Simulation summary

When Si substituting for Ga in AuGaAl (space group I-4m2) (under +4.5% of biaxial strain in the (001) plane, 1 in 8) is calculated with DFT-LDA (remark: doubtful: it includes the strain energy of another functional's geometry), the substitution energy E_sub is 0.39 eV. We ran DFT-LDA on substitutional silver on the cadmium site in CdZn7S8 (space group #156) (1 of 4 replaced) (remark: doubtful: it includes the strain energy of another functional's geometry) and found that its substitution energy E_sub is 1.62 eV. When substitutional antimony on the silicon site (10-fold site) in CoNiSi4 (space group #59) (1 of 16 replaced) is calculated with DFT (PBE) (remark: doubtful: it includes the strain energy of another functional's geometry), the substitution energy E_sub is 1.96 eV. When substitutional phosphorus on the selenium site (next to 2 Ge and 1 Sn) in SnGeSe4 (space group #10) (1 of 16 replaced) is calculated with r2SCAN+D3(BJ), the substitution energy E_sub is 1.80 eV. When substitutional carbon on the nitrogen site in rock salt AlN (1 of 16 replaced) is calculated with PBE+D4 (remark: doubtful: it includes the strain energy of another functional's geometry), the substitution energy E_sub is 4.59 eV. We ran DFT (PBE) on substitutional indium on the cadmium site in Li2CdPb (space group #225) (1 of 8 replaced) (remark: doubtful: it includes the strain energy of another functional's geometry) and found that its substitution energy E_sub is -0.09 eV. When substitutional zinc on the aluminum site in Ti2AlN MAX phase (1 of 8 replaced) is calculated with PET-OMAD-S (machine-learned potential), the substitution energy E_sub is 0.56 eV. We ran DFT (PBEsol) on substitutional cobalt on the iridium site in IrCuAl2 (space group #186) (1 of 8 replaced) and found that its substitution energy E_sub is 0.87 eV. We ran DFT-LDA on substitutional vanadium on the hafnium site (site 2 of 3) in Hf3ZrS7Se (space group #1) (1 of 6 replaced) (remark: doubtful: it includes the strain energy of another functional's geometry) and found that its substitution energy E_sub is 2.83 eV. We ran AM05 on substitutional lanthanum on the barium site (site 1 of 2) in BaNbO3 (space group #194) (1 of 6 replaced) and found that its substitution energy E_sub is 0.38 eV. When substitutional tungsten on the niobium site in TaNbC2 (space group #166) (1 of 7 replaced) is calculated with DFT (PBEsol), the substitution energy E_sub is 1.63 eV. We ran DFT (PBEsol) on substitutional sulfur on the arsenic site (next to 4 Al) in InGaAl4As6 (space group #3) (1 of 12 replaced) and found that its substitution energy E_sub is 0.09 eV. When substitutional bismuth on the hafnium site (next to 6 Se) in HfSeS (space group #164) (1 of 12 replaced) is calculated with MACE-MPA-0+D3(BJ) (machine-learned potential), the substitution energy E_sub is 4.20 eV. We ran optB88-vdW on substitutional arsenic on the selenium site in rock salt PbSe (space group #225) (1 of 16 replaced) (remark: doubtful) and found that its substitution energy E_sub is 1.52 eV. We ran DFT-LDA on substitutional tin on the zirconium site in Hf3ZrN4 (space group #221) (1 of 4 replaced) (remark: doubtful: it includes the strain energy of another functional's geometry) and found that its substitution energy E_sub is 6.52 eV. When substitutional boron on the carbon site in LiC (space group #71) (doped at 1 in 16, biaxially strained by -1.5% in the (100) plane) is calculated with revTPSS (remark: doubtful: it includes the strain energy of another functional's geometry), the substitution energy E_sub is 2.75 eV. We ran MACE-MPA-0 (machine-learned potential) on Bi substituting for Mo in WMoS4 (space group P-6m2) (1 in 4) (remark: doubtful: it includes the strain energy of another functional's geometry) and found that its substitution energy E_sub is 6.27 eV. We ran PW91 on P substituting for Se (2-fold site) in Ba3SrH6N2Se12 (space group P-6) (1 in 12) (remark: doubtful: it includes the strain energy of another functional's geometry) and found that its substitution energy E_sub is 0.64 eV. When substitutional aluminum on the nickel site (site 2 of 2) in RuCoNi2Si8 (space group #10) (1 of 4 replaced) is calculated with DFT-LDA (remark: doubtful: it includes the strain energy of another functional's geometry), the substitution energy E_sub is 2.64 eV. We ran DFT-LDA on Sn substituting for Al (site 2 of 5) in GaAl5N6 (space group Cm) (1 in 10) (remark: doubtful: it includes the strain energy of another functional's geometry) and found that its substitution energy E_sub is 5.78 eV. We ran r2SCAN meta-GGA on substitutional indium on the mercury site (site 1 of 2) in MgHg4Te5 (space group #22) (1 of 12 replaced) (remark: doubtful: it includes the strain energy of another functional's geometry) and found that its substitution energy E_sub is -0.03 eV. We ran PET-OMAD-S (machine-learned potential) on substitutional bismuth on the niobium site in BaNbS3 (space group #194) (1 of 6 replaced) and found that its substitution energy E_sub is 2.78 eV. When substitutional cadmium on the gallium site (site 1 of 3) in Ga3Al2As5 (space group #8) (1 of 9 replaced) is calculated with DFT (PBEsol) (remark: doubtful), the substitution energy E_sub is 1.05 eV. We ran DFT (PBE) on substitutional cadmium on the indium site in InAl3O6 (space group #146) (1 of 4 replaced) and found that its substitution energy E_sub is 2.92 eV.